r2SCAN+D3(BJ) gives a sheet of ordered NiSe1.5S0.5 in #12 (number of layers: 1) an electron affinity of 5.10 eV.

BEEF-vdW predicts that a (100)-oriented surface of YbCeSe3 in #63 (8.0-Å-thick slab) (remark: 4f levels left out) has an electron affinity of 5.30 eV.

HSE03 predicts that the (010) surface of MgHgSe2 in Cm (10.7 Å film) has an electron affinity of 4.23 eV.

DFT-PBEsol gives a (11-20)-oriented surface of YGaSe2 in #166 (8.1-Å-thick slab) an electron affinity of 3.14 eV.